First-principles data

formula  symmetry  case  functional  remark  result
Co2PdSi6  P-3m1  (10-11) surface plane, 9.3 Å film  DFT (LDA)  -  ⟨dNN⟩ 2.281 Å; extent of the slab's atomic coordinates along the surface normal 7.846 Å; shortest nearest-neighbor distance 2.211 Å
BP  P6_3/mmc  ultrathin sheet, 2 layers  rev-vdW-DF2  -  ⟨dNN⟩ 1.853 Å; vertical distance between the top and bottom atoms 3.582 Å; average interlayer spacing 3.579 Å
HfSi  -  film, in (100) orientation,, about 10 Å thick, with Ti for the outermost Hf  DFT-PBEsol  -  ⟨dNN⟩ 2.527 Å; vertical distance between the top and bottom atoms 8.288 Å; nearest-neighbour distance from a substitution site to the rest of the slab 2.485 Å
Te  -  film, in (0001) orientation,, about 14 Å thick, with Se for the outermost Te  DFT-PBE  doubtful  ⟨dNN⟩ 2.684 Å; vertical distance between the top and bottom atoms 10.62 Å; nearest-neighbour distance from a substitution site to the rest of the slab 2.505 Å
In3Al2As2Sb3  Imm2  (100) surface, 6.7 Å film  DFT-PBE  -  ⟨dNN⟩ 2.669 Å; extent of the slab's atomic coordinates along the surface normal 5.252 Å; shortest nearest-neighbor distance 2.472 Å
In3La  -  film, in (111) orientation,, about 8 Å thick, with Pb for the outermost In  DFT-PBEsol  -  ⟨dNN⟩ 3.283 Å; vertical distance between the top and bottom atoms 5.699 Å
MgNSe3  R-3  ultrathin sheet, 1 layer  PBE+D3(BJ)  -  ⟨dNN⟩ 2.053 Å; vertical distance between the top and bottom atoms 3.318 Å; lattice parameter a 5.991 Å
In2GaAlP4  Cm  (010) surface, 8.0 Å film  DFT-PBEsol  -  ⟨dNN⟩ 2.380 Å; extent of the slab's atomic coordinates along the surface normal 6.681 Å; shortest nearest-neighbor distance 2.305 Å
orthorhombic GePd  -  (010) surface plane, 5.3 Å film  DFT-r2SCAN  -  ⟨dNN⟩ 2.467 Å; extent of the slab's atomic coordinates along the surface normal 3.383 Å; shortest nearest-neighbor distance 2.465 Å
rocksalt PbTe  Fm-3m  (110) surface plane, 9.3 Å film  DFT-PBE  -  ⟨dNN⟩ 3.079 Å; extent of the slab's atomic coordinates along the surface normal 7.271 Å; shortest nearest-neighbor distance 3.070 Å
B2 AgSc  -  (110) surface plane, 9.7 Å film  DFT-PBE  -  ⟨dNN⟩ 2.887 Å; extent of the slab's atomic coordinates along the surface normal 7.248 Å; shortest nearest-neighbor distance 2.865 Å
PtSiV  F-43m  (110) surface plane, 8.2 Å film  DFT-PBEsol  -  ⟨dNN⟩ 2.440 Å; extent of the slab's atomic coordinates along the surface normal 6.201 Å; shortest nearest-neighbor distance 2.363 Å